First-principles data

| Crystal | Space group | System | Theory | Result |
|---|---|---|---|---|
| Cr3V5 | P4/mmm, No. 123 | (110) surface, d_slab = 4.1 Å | SevenNet-l3i5 (machine-learned potential) | surface energy 2.6 J/m2 |
| MoHfS2Te2 | P-6m2, No. 187 | Bi atom occupying a Te lattice site (Bi_Te), with 12.5% bismuth | rev-vdW-DF2 | density of states within about 0.4 eV of the Fermi level 0.467 states/eV per atom |
| VBa2Se3S | P21, No. 4 | - | DFT (PBEsol) | net magnetic moment 0.1 μB/atom |
| TiKS2 | R3m, No. 160 | neutral Ti monovacancy (V_Ti), 28-atom simulation cell, with respect to the elemental phases | r2SCAN+D3(BJ) | formation energy 3.1 eV |
| LaSbO4 | C2/c, No. 15 | - | DFT (PBEsol) | formation energy -2.4 eV/atom |
| InAuLa | - | (001)-oriented slab, ~12 Å thick, indexed on the ordered crystal's axes | HISS+SOC | computed band gap 0.0 eV |
| Cu2ThP2 | P-3m1, No. 164 | (11-20) surface, d_slab = 5.9 Å | HSE12s | ionization energy 4.0 eV |
| Ni4Pt4Mg | I4/mmm, No. 139 | - | DFT (PBEsol) | density 14.69 g/cm³; mean distance to the nearest neighbour 2.567 Å; lattice constant a 7.998 Å; lattice constant c 3.674 Å; mean distance from Ni to its 12 nearest neighbours 2.630 Å |